Relaxed structures from a DFT study of Ga on Si's site next to interstitial C in SiC (P63mc)

They can include metastable forms and reference structures, such as a clean host or a free molecule. Learned potentials proposed many of the starting structures, and made any amorphous part.

A periodic cell (C201GaSi199, charge +1), relaxed in HSE06:
401
Lattice="15.3638 0 0 -7.6819 13.3055 0 0 0 20.1123" pbc="T T T"
C 6.151 0.002 1.883
C 9.223 0.003 1.885
C -1.525 2.668 1.885
C 1.563 2.669 1.851
C 4.622 2.665 1.875
C 7.688 2.664 1.884
C 10.752 2.668 1.869
C 0.02 5.342 1.851
C 3.08 5.327 1.878
C 6.15 5.325 1.883
C 9.22 5.326 1.882
C 12.279 5.339 1.852
C -4.609 7.987 1.883
C -1.536 7.99 1.876
C 1.546 7.993 1.875
C 4.614 7.986 1.883
C 7.684 7.985 1.884
C -6.142 10.643 1.883
C -3.07 10.646 1.882
C 0.004 10.648 1.883
C 3.078 10.649 1.884
C 6.149 10.644 1.882
C -4.604 13.303 1.876
C 4.613 13.3 1.869
C 7.69 13.287 1.852
Si 0.052 1.75 2.426
Si -1.532 4.493 2.426
Si 3.094 1.772 2.494
Si 6.154 1.775 2.508
Si 9.22 1.776 2.51
Si 12.272 1.763 2.461
Si 1.545 4.44 2.495
Si 4.615 4.437 2.508
Si 7.684 4.438 2.511
Si 10.756 4.442 2.498
Si -3.072 7.106 2.505
Si 0.008 7.117 2.494
Si 3.077 7.1 2.508
Si 6.148 7.098 2.512
Si 9.22 7.1 2.511
Si -4.605 9.76 2.51
Si -1.533 9.763 2.509
Si 1.541 9.764 2.508
Si 4.613 9.759 2.511
Si 7.686 9.758 2.511
Si -6.137 12.414 2.505
Si -3.067 12.419 2.509
Si 0.004 12.421 2.512
Si 3.076 12.42 2.51
Si 6.151 12.416 2.498
C 0.074 1.742 4.301
C -1.528 4.515 4.301
C 3.102 1.767 4.378
C 6.16 1.774 4.4
C 9.235 1.78 4.408
C 12.301 1.78 4.362
C 1.539 4.437 4.391
C 4.613 4.436 4.401
C 7.686 4.437 4.405
C 10.759 4.441 4.398
C -3.071 7.1 4.405
C 0.009 7.126 4.378
C 3.075 7.1 4.401
C 6.148 7.098 4.405
C 9.221 7.098 4.405
C -4.606 9.76 4.404
C -1.534 9.764 4.402
C 1.543 9.771 4.4
C 4.613 9.761 4.405
C 7.685 9.759 4.405
C -6.142 12.419 4.405
C -3.066 12.418 4.402
C 0.008 12.424 4.405
C 3.086 12.431 4.408
C 6.152 12.42 4.398
Si -1.469 2.7 4.562
Si 3.083 0 5.022
Si 6.151 0.001 5.024
Si 9.225 0.004 5.028
Si 12.309 0.002 5.018
Si 1.58 2.655 4.996
Si 4.626 2.66 5.019
Si 7.689 2.663 5.024
Si 10.765 2.676 5.018
Si -3.075 5.327 5.01
Si 3.077 5.325 5.022
Si 6.147 5.324 5.025
Si 9.217 5.327 5.025
Si 0.017 5.363 4.996
Si -4.609 7.988 5.024
Si -1.532 7.992 5.022
Si 1.543 7.999 5.019
Si 4.611 7.984 5.025
Si 7.682 7.984 5.026
Si -6.141 10.643 5.024
Si -3.069 10.647 5.025
Si 0.003 10.649 5.024
Si 3.078 10.65 5.024
Si 6.149 10.641 5.025
Si -7.679 13.302 5.01
C -1.254 2.825 6.339
C 9.216 -0.001 6.917
C 15.356 0.005 6.918
C 1.645 2.59 6.855
C 4.636 2.655 6.906
C 7.675 2.657 6.911
C 10.721 2.657 6.921
C 3.067 5.319 6.909
C 6.144 5.321 6.912
C 9.215 5.322 6.915
C 12.291 5.313 6.918
C -0.008 5.452 6.855
C -4.61 7.988 6.911
C -1.549 7.998 6.911
C 1.544 8.01 6.906
C 4.608 7.983 6.912
C 7.681 7.983 6.913
C -6.142 10.641 6.911
C -3.073 10.645 6.912
C -0.002 10.647 6.911
C 3.065 10.641 6.911
C 6.144 10.642 6.915
C -4.603 13.287 6.911
C -1.535 13.302 6.911
C 4.588 13.279 6.921
C 13.501 2.473 7.357
Si 1.558 0.877 7.548
Si 4.612 0.882 7.54
Si 7.676 0.884 7.545
Si 3.106 3.531 7.527
Si 6.147 3.547 7.542
Si 9.178 3.55 7.549
Si -1.534 6.233 7.548
Si 1.538 6.247 7.527
Si 4.604 6.207 7.54
Si 7.675 6.211 7.544
Si 10.741 6.228 7.546
Si -3.075 8.879 7.544
Si -0.003 8.876 7.54
Si 3.073 8.873 7.542
Si 6.144 8.863 7.544
Si 9.215 8.869 7.545
Si -4.603 11.526 7.544
Si -1.538 11.531 7.542
Si 1.53 11.528 7.545
Si 4.59 11.496 7.549
Si 7.691 11.511 7.546
Si 10.737 0.877 7.566
Ga 0.22 3.675 7.621
Si 13.8 0.649 7.696
Si 12.071 3.644 7.696
C 1.529 0.881 9.443
C 4.605 0.884 9.433
C 7.677 0.885 9.437
C 3.059 3.539 9.427
C 6.136 3.546 9.434
C 9.203 3.546 9.441
C -1.545 6.207 9.443
C 1.521 6.202 9.427
C 4.601 6.205 9.432
C 7.675 6.208 9.435
C 10.747 6.213 9.439
C -3.077 8.87 9.436
C -0.005 8.869 9.433
C 3.066 8.864 9.434
C 6.141 8.866 9.435
C 9.214 8.868 9.435
C -4.612 11.528 9.436
C -1.54 11.53 9.434
C 1.532 11.529 9.437
C 4.599 11.52 9.441
C 7.681 11.523 9.439
C 13.823 0.834 9.53
C 10.752 0.886 9.455
C 12.243 3.571 9.53
C -0.023 3.535 9.559
Si 3.062 5.316 10.05
Si 1.531 2.65 10.09
Si 4.599 2.657 10.056
Si 7.666 2.657 10.063
Si 10.716 2.653 10.107
Si 13.811 2.652 10.106
Si -0.013 5.323 10.09
Si 6.137 5.32 10.056
Si 9.208 5.324 10.063
Si -3.084 5.352 10.102
Si -4.614 7.989 10.061
Si -1.54 7.986 10.061
Si 1.528 7.977 10.056
Si 4.603 7.978 10.056
Si 7.677 7.981 10.059
Si -6.144 10.638 10.061
Si -3.075 10.644 10.059
Si -0.006 10.642 10.058
Si 3.061 10.633 10.063
Si 6.142 10.635 10.063
Si -7.662 13.281 10.102
Si -4.609 13.302 10.061
Si -1.542 13.302 10.058
Si 1.525 13.299 10.067
Si 4.582 13.277 10.107
C 4.604 2.658 11.942
C 7.675 2.658 11.946
C 3.066 5.319 11.938
C 6.14 5.32 11.941
C 9.213 5.321 11.946
C -1.54 7.984 11.947
C 1.531 7.98 11.942
C 4.605 7.98 11.941
C 7.678 7.981 11.942
C 10.751 7.983 11.945
C -3.076 10.643 11.943
C -0.004 10.642 11.943
C 3.066 10.64 11.946
C 6.142 10.641 11.946
C 9.216 10.642 11.945
C -4.611 13.302 11.947
C -1.541 13.303 11.943
C 1.539 2.653 11.967
C 10.738 2.655 11.974
C 13.81 2.651 11.977
C -3.079 5.331 11.971
C -0.006 5.329 11.967
C -7.678 13.296 11.971
C 1.529 13.302 11.95
C 4.595 13.295 11.974
Si -0.002 1.77 12.591
Si 3.074 1.769 12.583
Si 6.139 1.772 12.573
Si 9.203 1.767 12.589
Si 12.277 1.766 12.599
Si -1.541 4.436 12.591
Si 1.534 4.434 12.58
Si 4.604 4.433 12.569
Si 7.675 4.434 12.574
Si 10.746 4.437 12.587
Si -3.076 7.105 12.586
Si -0.004 7.101 12.583
Si 3.068 7.093 12.569
Si 6.141 7.094 12.571
Si 9.214 7.096 12.574
Si -4.611 9.757 12.574
Si -1.54 9.758 12.574
Si 1.531 9.753 12.573
Si 4.604 9.753 12.574
Si 7.68 9.754 12.574
Si -6.14 12.412 12.586
Si -3.075 12.416 12.574
Si -0.007 12.415 12.575
Si 3.059 12.409 12.589
Si 6.142 12.41 12.587
C -0.002 1.772 14.475
C 3.074 1.771 14.47
C 6.143 1.772 14.463
C 9.211 1.77 14.474
C 12.284 1.77 14.481
C -1.54 4.435 14.475
C 1.535 4.435 14.467
C 4.607 4.434 14.46
C 7.679 4.434 14.463
C 10.75 4.435 14.472
C -3.075 7.1 14.472
C -0.003 7.099 14.47
C 3.07 7.095 14.46
C 6.143 7.095 14.461
C 9.216 7.096 14.464
C -4.61 9.757 14.463
C -1.538 9.758 14.464
C 1.533 9.756 14.463
C 4.606 9.756 14.463
C 7.68 9.756 14.464
C -6.144 12.415 14.472
C -3.073 12.417 14.464
C -0.004 12.417 14.465
C 3.066 12.415 14.474
C 6.143 12.415 14.472
Si 6.143 -0.001 15.085
Si 1.537 2.66 15.086
Si 4.609 2.66 15.085
Si 7.676 2.66 15.087
Si 10.748 2.66 15.092
Si 13.824 2.66 15.091
Si 0 5.324 15.086
Si 3.073 5.322 15.082
Si 6.143 5.322 15.082
Si 9.213 5.323 15.086
Si 12.288 5.324 15.089
Si -1.538 7.987 15.088
Si 1.535 7.984 15.085
Si 4.607 7.981 15.082
Si 7.679 7.982 15.084
Si 10.752 7.985 15.086
Si -3.074 10.644 15.085
Si -0.002 10.644 15.085
Si 3.069 10.64 15.087
Si 6.143 10.64 15.086
Si 9.218 10.641 15.086
Si -4.607 13.303 15.088
Si 1.53 13.302 15.091
Si 4.604 13.301 15.092
Si 7.682 13.302 15.089
C 3.075 -0.001 16.971
C 6.146 0 16.97
C 9.217 -0.001 16.974
C -1.537 2.661 16.973
C 1.539 2.662 16.969
C 4.612 2.662 16.968
C 7.681 2.661 16.971
C 10.752 2.662 16.974
C -3.075 5.324 16.972
C 0.001 5.324 16.969
C 3.076 5.324 16.965
C 6.145 5.323 16.968
C 9.215 5.323 16.969
C -4.611 7.986 16.969
C -1.536 7.987 16.971
C 1.538 7.986 16.968
C 4.609 7.983 16.968
C 7.681 7.983 16.969
C -6.145 10.642 16.969
C -3.072 10.645 16.969
C 0 10.645 16.97
C 3.072 10.644 16.971
C 6.145 10.642 16.969
C -7.681 13.303 16.972
C 4.608 13.304 16.974
Si 1.54 0.886 17.592
Si 4.611 0.888 17.597
Si 7.681 0.888 17.599
Si 10.753 0.886 17.598
Si 13.828 0.886 17.594
Si 0.002 3.55 17.591
Si 12.29 3.549 17.594
Si 3.078 3.551 17.59
Si 6.147 3.55 17.597
Si 9.215 3.55 17.596
Si -1.536 6.213 17.592
Si 1.541 6.213 17.59
Si 4.611 6.21 17.595
Si 7.68 6.21 17.597
Si 10.75 6.213 17.592
Si -3.074 8.872 17.597
Si 0.001 8.872 17.597
Si 3.075 8.871 17.597
Si 6.145 8.869 17.597
Si 9.217 8.87 17.598
Si -4.608 11.53 17.597
Si -1.536 11.532 17.597
Si 1.536 11.531 17.599
Si 4.609 11.528 17.596
Si 7.682 11.526 17.592
C 1.541 0.887 19.481
C 4.613 0.889 19.488
C 7.684 0.889 19.491
C 10.756 0.888 19.488
C 13.831 0.888 19.486
C 0.006 3.552 19.482
C 3.083 3.554 19.478
C 6.151 3.551 19.487
C 9.218 3.552 19.486
C 12.293 3.551 19.486
C -1.534 6.214 19.481
C 1.546 6.216 19.478
C 4.614 6.212 19.487
C 7.683 6.212 19.489
C 10.75 6.215 19.48
C -3.073 8.873 19.487
C 0.003 8.873 19.488
C 3.078 8.874 19.487
C 6.148 8.87 19.489
C 9.219 8.871 19.489
C -4.608 11.531 19.487
C -1.535 11.533 19.489
C 1.539 11.533 19.491
C 4.612 11.53 19.486
C 7.684 11.525 19.48
Si 3.077 -0.001 20.103
Si 6.148 0.001 20.109
Si 9.22 0.001 20.109
Si -1.531 2.664 20.092
Si 1.551 2.666 20.084
Si 4.617 2.664 20.103
Si 7.685 2.663 20.108
Si 10.752 2.665 20.096
Si -3.079 5.333 20.085
Si 0.012 5.333 20.084
Si 3.079 5.326 20.102
Si 6.148 5.325 20.108
Si 9.218 5.326 20.105
Si -4.609 7.987 20.107
Si -1.536 7.988 20.103
Si 1.542 7.989 20.103
Si 4.612 7.985 20.108
Si 7.683 7.984 20.109
Si -6.143 10.643 20.107
Si -3.071 10.646 20.108
Si 0.002 10.647 20.109
Si 3.076 10.646 20.108
Si 6.148 10.642 20.105
Si -7.676 13.296 20.085
Si 4.611 13.302 20.096

A periodic cell (C201GaSi199, net moment 1 μB), relaxed in HSE06:
401
Lattice="15.3638 0 0 -7.6819 13.3055 0 0 0 20.1123" pbc="T T T"
Si 9.219 0.002 -0.001
Si 12.29 0.002 -0.001
Si -1.538 2.662 0
Si 7.683 2.662 0
Si 10.754 2.662 -0.001
Si -3.073 5.323 -0.001
Si -0.001 5.322 -0.001
Si 6.146 5.322 -0.001
Si 9.219 5.323 -0.001
Si -4.609 7.983 -0.002
Si 3.072 10.645 -0.002
C 3.073 0.003 1.881
C 6.148 0.001 1.882
C 9.219 0.001 1.884
C 12.29 0.001 1.884
C 15.361 0.001 1.882
C -1.538 2.663 1.885
C 1.534 2.663 1.88
C 4.611 2.663 1.88
C 7.683 2.663 1.885
C 10.754 2.663 1.885
C -3.074 5.324 1.885
C -0.002 5.323 1.883
C 3.073 5.323 1.882
C 6.147 5.323 1.883
C 9.219 5.324 1.885
C -4.609 7.983 1.883
C -1.537 7.982 1.882
C 1.536 7.983 1.882
C 4.609 7.983 1.882
C 7.682 7.982 1.882
C -6.147 10.645 1.881
C -3.072 10.645 1.881
C 0.002 10.645 1.88
C 3.073 10.645 1.882
C 6.143 10.645 1.88
Si -0.002 1.775 2.512
Si 3.073 1.781 2.503
Si 6.147 1.775 2.512
Si 9.219 1.775 2.514
Si 12.29 1.775 2.514
Si -1.537 4.436 2.514
Si 1.535 4.437 2.51
Si 4.61 4.437 2.51
Si 7.682 4.436 2.514
Si 10.754 4.437 2.514
Si -3.073 7.098 2.513
Si 0 7.097 2.511
Si 3.072 7.096 2.511
Si 6.145 7.097 2.511
Si 9.218 7.098 2.513
Si -4.609 9.758 2.506
Si -1.532 9.757 2.504
Si 1.537 9.756 2.509
Si 4.608 9.756 2.509
Si 7.678 9.757 2.505
Si -6.147 12.421 2.506
Si -3.071 12.421 2.506
Si 0.002 12.419 2.51
Si 3.073 12.419 2.512
Si 6.143 12.419 2.51
C -0.002 1.775 4.403
C 3.073 1.789 4.388
C 6.147 1.775 4.403
C 9.219 1.775 4.405
C 12.29 1.775 4.405
C -1.538 4.437 4.405
C 1.535 4.44 4.399
C 4.61 4.44 4.399
C 7.683 4.437 4.405
C 10.754 4.438 4.406
C -3.073 7.1 4.407
C 0 7.097 4.402
C 3.073 7.095 4.402
C 6.145 7.097 4.402
C 9.218 7.1 4.407
C -4.609 9.759 4.397
C -1.527 9.756 4.392
C 1.539 9.754 4.399
C 4.606 9.754 4.399
C 7.673 9.756 4.392
C -6.147 12.422 4.396
C -3.072 12.422 4.396
C 0.004 12.417 4.4
C 3.073 12.417 4.403
C 6.141 12.417 4.4
Si 3.073 0.022 4.999
Si 9.22 0 5.025
Si 12.289 0 5.025
Si -1.538 2.662 5.027
Si 1.534 2.668 5.019
Si 4.611 2.668 5.019
Si 7.683 2.662 5.027
Si 10.754 2.663 5.027
Si -3.073 5.325 5.027
Si 0 5.324 5.024
Si 3.073 5.322 5.023
Si 6.145 5.324 5.024
Si 9.218 5.325 5.027
Si -4.609 7.988 5.027
Si -1.533 7.985 5.023
Si 1.538 7.982 5.023
Si 4.607 7.982 5.023
Si 7.678 7.985 5.023
Si -3.062 10.641 4.998
Si 0.007 10.643 5.02
Si 3.072 10.642 5.021
Si 6.138 10.643 5.02
Si 9.207 10.641 4.998
Si -1.531 13.304 5.022
Si 7.676 13.304 5.022
C 3.072 0.047 6.877
C 9.222 0 6.911
C 12.286 0 6.911
C -1.54 2.664 6.913
C 1.531 2.671 6.899
C 4.614 2.671 6.899
C 7.685 2.664 6.913
C 10.754 2.666 6.913
C -3.074 5.329 6.914
C -0.001 5.327 6.909
C 3.072 5.32 6.91
C 6.146 5.327 6.909
C 9.219 5.329 6.914
C -4.609 7.991 6.921
C -1.531 7.987 6.91
C 1.539 7.979 6.909
C 4.606 7.979 6.909
C 7.676 7.987 6.91
C -3.057 10.638 6.88
C 0.012 10.64 6.904
C 3.073 10.639 6.905
C 6.133 10.64 6.904
C 9.202 10.638 6.88
C -1.525 13.3 6.905
C 7.67 13.3 6.905
Si -4.609 11.582 7.388
Si 1.513 0.899 7.532
Si 4.632 0.899 7.532
Si 7.69 0.889 7.542
Si 10.754 0.891 7.541
Si 13.819 0.889 7.542
Si 3.073 3.543 7.536
Si -0.003 3.554 7.539
Si 6.148 3.554 7.539
Si 9.219 3.554 7.542
Si 12.289 3.554 7.542
Si -1.534 6.213 7.539
Si 1.538 6.206 7.54
Si 4.607 6.206 7.54
Si 7.679 6.213 7.539
Si 10.754 6.216 7.543
Si -3.064 8.877 7.533
Si 0.009 8.87 7.539
Si 3.072 8.867 7.539
Si 6.136 8.87 7.539
Si 9.209 8.877 7.533
Si -1.513 11.53 7.543
Si 1.546 11.53 7.538
Si 4.599 11.53 7.538
Si 7.658 11.53 7.543
C -5.249 11.589 9.253
C -3.97 11.589 9.253
C 1.413 0.947 9.39
C 4.732 0.947 9.39
C 7.719 0.9 9.433
C 10.754 0.9 9.433
C 13.79 0.9 9.433
C 3.073 3.535 9.431
C -0.018 3.571 9.432
C 6.163 3.571 9.432
C 9.225 3.564 9.433
C 12.284 3.564 9.433
C -1.533 6.21 9.432
C 1.54 6.201 9.433
C 4.605 6.201 9.433
C 7.678 6.21 9.432
C 10.754 6.235 9.435
C -3.04 8.866 9.435
C 0.022 8.863 9.436
C 3.072 8.864 9.434
C 6.123 8.862 9.436
C 9.185 8.866 9.435
C -1.365 11.532 9.439
C 1.582 11.537 9.431
C 4.563 11.537 9.431
C 7.51 11.532 9.44
Si 1.506 2.677 10.047
Si 4.639 2.677 10.047
Si 6.194 0.012 10.051
Si 9.236 0.005 10.055
Si 12.273 0.005 10.055
Si 15.315 0.012 10.051
Ga 3.072 0.202 10.118
Si 7.693 2.671 10.053
Si 10.754 2.671 10.054
Si 13.816 2.671 10.053
Si -3.076 5.335 10.055
Si -0.002 5.326 10.056
Si 3.072 5.308 10.054
Si 6.147 5.326 10.056
Si 9.221 5.335 10.055
Si -4.609 8.011 10.06
Si -1.51 7.965 10.058
Si 1.547 7.969 10.057
Si 4.598 7.969 10.058
Si 7.655 7.965 10.058
Si -2.776 10.575 10.124
Si 0.098 10.636 10.065
Si 3.072 10.638 10.06
Si 6.047 10.636 10.065
Si 8.921 10.575 10.124
C 6.155 -0.001 11.942
C 9.223 -0.001 11.943
C 12.285 -0.001 11.943
C 15.354 -0.001 11.942
C 1.535 2.655 11.942
C 4.61 2.655 11.942
C 7.685 2.663 11.941
C 10.754 2.665 11.941
C 13.824 2.663 11.941
C -3.073 5.328 11.941
C 0.001 5.32 11.943
C 3.072 5.314 11.942
C 6.144 5.32 11.943
C 9.219 5.328 11.941
C -4.609 7.991 11.94
C -1.528 7.981 11.945
C 1.541 7.976 11.946
C 4.604 7.976 11.946
C 7.673 7.981 11.946
C 3.072 10.638 11.948
C -3.043 10.642 11.964
C 0.022 10.636 11.953
C 6.123 10.636 11.953
C 9.188 10.642 11.964
C -4.609 13.292 12.062
Si -0.004 1.773 12.571
Si 3.073 1.772 12.6
Si 6.149 1.773 12.571
Si 9.22 1.775 12.57
Si 12.289 1.775 12.57
Si -1.538 4.436 12.57
Si 1.536 4.427 12.571
Si 4.609 4.427 12.571
Si 7.683 4.436 12.57
Si 10.754 4.438 12.57
Si -3.07 7.099 12.571
Si 0.006 7.089 12.576
Si 3.072 7.085 12.574
Si 6.139 7.089 12.576
Si 9.215 7.099 12.571
Si -1.508 9.746 12.598
Si 1.547 9.748 12.584
Si 4.598 9.748 12.584
Si 7.653 9.746 12.598
Si -4.609 9.761 12.559
Si -6.157 12.426 12.592
Si -3.062 12.426 12.592
Si 0.008 12.417 12.574
Si 3.073 12.415 12.575
Si 6.137 12.417 12.574
C -0.002 1.773 14.465
C 3.072 1.783 14.485
C 6.147 1.773 14.465
C 9.219 1.774 14.462
C 12.29 1.774 14.462
C -1.538 4.436 14.462
C 1.535 4.433 14.464
C 4.61 4.433 14.464
C 7.683 4.436 14.462
C 10.754 4.437 14.462
C -3.073 7.099 14.462
C 0.001 7.093 14.467
C 3.072 7.091 14.466
C 6.144 7.093 14.467
C 9.218 7.099 14.462
C -4.609 9.765 14.455
C -1.528 9.753 14.478
C 1.54 9.752 14.472
C 4.605 9.752 14.472
C 7.673 9.753 14.478
C -6.158 12.414 14.481
C -3.061 12.414 14.481
C 0.004 12.416 14.466
C 3.073 12.415 14.466
C 6.141 12.416 14.466
Si 6.151 -0.001 15.091
Si 9.22 0 15.086
Si 12.289 0 15.086
Si 15.358 -0.001 15.091
Si 1.534 2.662 15.092
Si 4.611 2.662 15.092
Si 7.683 2.661 15.084
Si 10.754 2.662 15.083
Si 13.826 2.661 15.084
Si -3.073 5.323 15.083
Si 0 5.319 15.085
Si 3.073 5.317 15.085
Si 6.145 5.319 15.085
Si 9.218 5.323 15.083
Si -4.609 7.988 15.081
Si -1.534 7.979 15.09
Si 1.538 7.978 15.089
Si 4.607 7.978 15.089
Si 7.679 7.978 15.09
Si -3.069 10.644 15.09
Si 0.007 10.644 15.092
Si 3.072 10.642 15.091
Si 6.138 10.644 15.092
Si 9.214 10.644 15.09
Si -4.609 13.304 15.085
C 3.072 -0.001 16.972
C 6.149 0.001 16.975
C 9.219 0.001 16.971
C 12.29 0.001 16.971
C 15.36 0.001 16.975
C -1.538 2.662 16.97
C 1.533 2.661 16.975
C 4.612 2.661 16.975
C 7.683 2.662 16.97
C 10.754 2.662 16.969
C -3.073 5.323 16.969
C -0.001 5.321 16.971
C 3.072 5.32 16.971
C 6.146 5.321 16.971
C 9.218 5.323 16.969
C -4.609 7.985 16.967
C -1.536 7.981 16.973
C 1.537 7.981 16.973
C 4.608 7.981 16.973
C 7.681 7.981 16.973
C -3.073 10.641 16.974
C 0.002 10.644 16.975
C 3.073 10.644 16.975
C 6.143 10.644 16.975
C 9.218 10.641 16.974
Si 1.535 0.886 17.6
Si 4.61 0.886 17.6
Si 7.684 0.888 17.601
Si 10.754 0.888 17.599
Si 13.825 0.888 17.601
Si -0.002 3.548 17.6
Si 3.073 3.546 17.6
Si 6.147 3.548 17.6
Si 9.219 3.549 17.598
Si 12.29 3.549 17.598
Si -1.537 6.207 17.6
Si 1.536 6.207 17.6
Si 4.609 6.207 17.6
Si 7.682 6.207 17.6
Si 10.754 6.21 17.597
Si -3.073 8.869 17.6
Si 0.001 8.869 17.6
Si 3.072 8.869 17.601
Si 6.144 8.869 17.6
Si 9.218 8.869 17.6
Si -4.609 11.531 17.599
Si -1.536 11.531 17.6
Si 1.537 11.533 17.601
Si 4.608 11.533 17.601
Si 7.681 11.531 17.6
C 1.535 0.887 19.49
C 4.61 0.887 19.49
C 7.683 0.889 19.491
C 10.754 0.889 19.49
C 13.826 0.889 19.491
C -0.002 3.549 19.491
C 3.073 3.548 19.49
C 6.147 3.549 19.491
C 9.219 3.549 19.49
C 12.29 3.549 19.49
C -1.537 6.208 19.49
C 1.536 6.208 19.49
C 4.609 6.208 19.49
C 7.682 6.208 19.49
C 10.754 6.21 19.489
C -3.073 8.869 19.49
C 0 8.87 19.49
C 3.073 8.87 19.491
C 6.145 8.87 19.49
C 9.218 8.869 19.49
C -4.609 11.531 19.49
C -1.536 11.532 19.49
C 1.537 11.533 19.491
C 4.608 11.533 19.491
C 7.681 11.532 19.49
Si -0.002 0.001 20.11
Si 3.073 0.001 20.109
Si 6.147 0.001 20.11
Si 1.535 2.662 20.109
Si 4.61 2.662 20.109
Si 3.073 5.321 20.11
Si -1.537 7.982 20.11
Si 1.536 7.982 20.11
Si 4.609 7.982 20.11
Si 7.682 7.982 20.11
Si -6.146 10.644 20.109
Si -3.073 10.644 20.109
Si 0.001 10.645 20.109
Si 6.144 10.645 20.109
